Simulation summary

Mg3HgSe4 in Pmn2_1, (010)-oriented surface, terminated by MgHgSe2 over Mg2Se2; r²SCAN+rVV10; surface energy 0.44 J/m2
C28H28Cu2I2N6S2 in P-1, (01-1) surface, ending in 2 H (out of C2H2) over 2 C (out of C2H2) and C2H2; r²SCAN+rVV10; surface energy 0.12 J/m2
LaRu2Si2 in I4/mmm, (103)-oriented surface, terminated by Ru over Si; DFT (r2SCAN); surface energy 1.66 J/m2
TbIr4B4 in P4_2/n, (001)-oriented surface, terminated by Ir2B2 over Tb; DFT (r2SCAN); surface energy 2.23 J/m2